Simulation summary

According to r²SCAN+rVV10, C6H7Br2N [P21/c] has a nearest neighbours (H–N) of 1.05 Å, a nearest neighbours (C–H) of 1.08 Å, a nearest neighbours (C–C) of 1.38 Å, a nearest neighbours (C–Br) of 1.99 Å and a nearest neighbours (H–Br) of 2.13 Å. At the r²SCAN level, BaMg₂Ni [Cmcm] shows a reflectance (450 nm) of 61 %, a reflectance (550 nm) of 58 %, a reflectance (633 nm) of 57 % and a reflectance (650 nm) of 58 %. At the r²SCAN level, Mg₆Rh₅Ga [Immm] (remark: metallic, and in good metals electrons carry most of the heat) shows a bulk over shear modulus of 2.15, a longitudinal sound speed of 5.29 km/s, a transverse sound speed of 2.83 km/s, a mean sound speed of 3.16 km/s, a Debye temperature of 382 K and a minimum lattice thermal conductivity of 1.0 W/(m K). According to HSE, Cd₃ZnTe₄ [I4̄2m] has a calculated least direct gap of 1.71 eV, a calculated band gap with spin-orbit coupling of 1.41 eV and a calculated least direct gap with spin-orbit coupling of 1.41 eV. According to r²SCAN, Mn₃Rh₄Ga [I4/mmm] has a mean Bader charge (Mn) of 0.84 e, a mean Bader charge (Rh) of -0.77 e and a mean Bader charge (Ga) of 0.54 e. According to r²SCAN, NbON [P1] has a mean Bader charge (Nb) of 2.66 e, a mean Bader charge (O) of -1.20 e and a mean Bader charge (N) of -1.46 e. At the r²SCAN+rVV10 shifted to the HSE06 gap level, Cu₂CrSe₄ [I4̄2m] shows a refractive index at long wavelengths of 3.39, an electronic permittivity of 11.5, a refractive index at 589 nm of 3.49, a birefringence at long wavelengths of 0.236, a birefringence at 589 nm of 0.626 and an onset of direct absorption at 1 per μm of 1.16 eV. According to HSE, TlMn₃(CO₃)₄ [R32] has a calculated least direct gap of 1.10 eV. According to r²SCAN+U, CaCuMg₆O₈ [P4/mmm] has an interband ε2 (3 eV) of 0.39 and an interband ε2 (5 eV) of 0.44. At the r²SCAN level, Zr₆WIr₅ [Immm] shows an electrons per atom (filled shells, Zr 4d) of 3.0, a band centre from the Fermi level (filled shells, Zr 4d) of -3.23 eV, an electrons per atom (filled shells, W 5d) of 5.2, a band centre from the Fermi level (filled shells, W 5d) of -1.92 eV, an electrons per atom (filled shells, Ir 5d) of 8.0 and a band centre from the Fermi level (filled shells, Ir 5d) of -3.49 eV. At the r²SCAN level, CoNi₂Ga₄ [I4/mmm] shows a bulk modulus of 150 GPa. At the r²SCAN+rVV10 level, Tl₅CeSe₄ [C2/m] shows a nearest neighbours (Tl–Se) of 2.94 Å and a nearest neighbours (Ce–Se) of 2.95 Å. According to r²SCAN+U, NiCrV4O12 [P1] has a bulk modulus of 77 GPa. At the r²SCAN level, Sr3In3Al2 [Cmcm] shows an interband ε2 (0.5 eV) of 27, an interband ε2 (0.75 eV) of 24, an interband ε2 (1 eV) of 22, an interband ε2 (1.25 eV) of 24, an interband ε2 (1.5 eV) of 25 and an interband ε2 (2 eV) of 23. At the r²SCAN+rVV10 level, the 121Sb Mössbauer spectrum of SrCuAgSb₂ [I4̄m2] shows an isomer shift against InSb (Sb) of 0.32 mm/s, a quadrupole coupling (Sb) of -11.69 mm/s, a field gradient Vzz (Sb) of 26.7 ×10²¹ V/m² and a field gradient's asymmetry (Sb) of 0.04. At the r²SCAN level, Ca₂Ag₃ZnGa₄ [P4̄m2] shows a states at the Fermi level per eV per atom of its element (Ca 3d) of 0.42, a states at the Fermi level per eV per atom of its element (Ag 4d) of 0.075, a states at the Fermi level per eV per atom of its element (Zn 3d) of 0.015, a states at the Fermi level per eV per atom of its element (Ga 4s) of 0.054 and a states at the Fermi level per eV per atom of its element (Ga 4p) of 0.61.